r²SCAN+rVV10 predicts that non-polar orthorhombic (Pbcn) Hf0.5Zr0.5O2 with Sc on 12.5% of the cation sites and W on 6.25% of the cation sites (stress-free, one quasi-random Hf13Zr13Sc4W2O64 cell) has a Sc effective coordination number of 5.7, an average first-shell bond length of Sc of 2.102 Å, a Hf effective coordination number of 5.7, an average first-shell bond length of Hf of 2.075 Å, a Zr effective coordination number of 5.7 and an average first-shell bond length of Zr of 2.091 Å. r²SCAN+rVV10 gives antipolar orthorhombic (Pbca) ZrO2 with Sc on 12.5% of the cation sites and compensating vacancies on 3.12% of the O sites (clamped to the polar phase's (111) plane at 0% biaxial strain, in its own lowest orientation, one quasi-random Zr28Sc4O62 cell) a Sc effective coordination number of 6.4, an average first-shell bond length of Sc of 2.140 Å, a Zr effective coordination number of 6.6, an average first-shell bond length of Zr of 2.141 Å, an O effective coordination number of 3.4 and an average first-shell bond length of O of 2.141 Å.